Simulation summary

Cd(0001)/1L-HfS2 junction; r²SCAN+rVV10 with HSE06 band edges (remark: this method failed a lab check: a barrier's change between two contacts, against spectra); Schottky barrier to the conduction band 0.234 eV; Schottky barrier to the valence band 1.82 eV
cubic LaPd3(100) on top of cubic NaBr(100); r²SCAN+rVV10 with HSE06 band edges (remark: this method failed a lab check: a barrier's change between two metals on one substrate); Schottky barrier to the conduction band 1.29 eV; Schottky barrier to the valence band 4.05 eV
hexagonal NbAu2(10-10) on top of trigonal MgO2H2(0001); r²SCAN+rVV10 with HSE06 band edges (remark: this method failed a lab check: a barrier's change between two metals on one substrate); Schottky barrier to the conduction band 1.31 eV; Schottky barrier to the valence band 5.23 eV
hcp Os(10-10) on top of rock-salt MgO(100); r²SCAN+rVV10 with HSE06 band edges (remark: this method failed a lab check: a barrier's change between two metals on one substrate); Schottky barrier to the conduction band 3.47 eV; Schottky barrier to the valence band 3.22 eV